Compound  Space group  Case  Method  Remark  Result
NpSeO5  -  sheet  SOGGA  -  formation energy per atom -1.8 eV per atom
Hf3VFe4  P4/mmm  -  DFT-PBEsol  -  DOS near EF (about ±0.2 eV) 0.701 states/eV per atom; spin polarisation in the vicinity of the Fermi level 50.24 %; maximum atom-resolved spin moment 0.702 μ_B; MAE per atom (> 0 for easy axis) 0.009 meV atom⁻¹; magnetocrystalline anisotropy energy density (positive for an easy axis) 0.109 MJ/m³; local orbital moment on the most magnetic species 0.009 μ_B
Lu6As2Sb3Bi  C2/m  -  DFT-r2SCAN  -  atomic volume 27 Å³/atom
LiAgCu4Ga2S8  Amm2  10 GPa  PBEsol+DMFT  -  calculated band-gap energy 0.0 eV
PtTeSe  P-3m1  -  vdW-DF-cx  doubtful: it includes the strain energy of another functional's geometry  formation energy per atom -0.3 eV per atom
MgBe2S3  Cc  -  PET-MAD-S 1.6 (machine-learned potential)  -  formation energy per atom -1.3 eV per atom
Nb8Co4SnSb3  Cm  -3.6% biaxial strain in (100), no Poisson relaxation  DFT-HSE06  -  DOS near EF (about ±0.4 eV) 0.425 states/eV per atom; strain-induced change in total energy 59.71 meV atom⁻¹; average in-plane stress (σxx + σyy)/2 (tensile > 0) -16.89 GPa
Sr2Ag2PSb  P-6m2  +4.5% biaxial strain in (10-10), no Poisson relaxation  PET-OMAD-S (machine-learned potential)  -  strain-induced change in total energy 33.21 meV atom⁻¹; average in-plane stress (σxx + σyy)/2 (tensile > 0) 4.250 GPa